Simulation summary

Compound  System  Theory  Remark  Log10 of the net rate per site in s⁻¹, ignoring competing reactions (150 °C)  Log10 of the net rate per site in s⁻¹, ignoring competing reactions (250 °C)
amorphous HfO<sub>2</sub> with 6.7 OH/nm²  reaction O-H* + Hf(NEtMe)4 → O-Hf(NEtMe)3* + HNEtMe (Hf(NEtMe)4 = tetrakis(ethylmethylamido)hafnium) at a full inhibitor layer of (dimethylamino)trimethylsilane (bound by SiMe3(NMe2) + H* → SiC3H9* + C2H7N; 2.5 per nm²), less one molecule per cell,, 1.19 nm² cell, gas at 10 Pa  transition-state theory on r2SCAN+rVV10  not checked against measurements; crowded by its periodic images; from a constrained structure, not a true saddle; one patch of a glass that a learned potential made; the top may be a constrained point on the way into the layer; with estimated vibrations  -1.5  -2.9